Calculations on ordered PbSe0.4Te0.6 in C2/m (+1% (001) biaxial strain, out-of-plane dimension fixed) with r2SCAN (remark: doubtful) yield a CBM effective mass of 0.16 mₑ.